## CoSi (P2_13), sulfur interstitial, in equilibrium with H2S and H2 at 1 bar each, compound phases excluded
RPBE on rescaled r²SCAN geometries results
remark: not checked against measurements; the small cell strains the interstitial, raising its energy
log10 of the sulfur solubility (atoms per host atom) at 100 °C: -92.7
log10 of the sulfur solubility (atoms per host atom) at 400 °C: -52.6
log10 of the sulfur solubility (atoms per host atom) at 800 °C: -33.9

## CO2 on unpassivated hexagonal La2O3(0001), associative (non-dissociative) adsorption at 0.83 nm⁻²
HSE06-D3//r²SCAN+rVV10 results
remark: a bond of the surface opens
adsorbate binding energy Eb (more negative = stronger binding): -1.51 eV

## ZrHfO4 (Pc), pair made of a strontium substitutional on hafnium and a fluorine substitutional on oxygen, polar orthorhombic phase, Hf and Zr in alternate (001) planes, charge 0, spin 1/2, on the O site with 2 Hf and 1 Zr at a mean 2.11 Å, about C1 symmetry, nucleus: Hf with 7 O at 2.01 to 2.25 Å, 2.19 Å from the atom with the most spin
r²SCAN on HSE06 geometries results
remark: this charge is never the stable one; the defect's images may have set the spin's place
net spin within the atom's Voronoi cell: -0.017 electrons

## MoO2(CH3)I(ads) → MoO2I(ads) + CH3(ads) on Mo(111)
rev-vdW-DF2 results
length of the breaking Mo-C bond in the transition state: 2.84 Å
abs(ν_imag) at the TS, rigid slab: 146 cm⁻¹
net adsorbate charge at the transition state from Bader analysis: -2.17 e
zero-point energy correction to the forward activation energy: 0.00 eV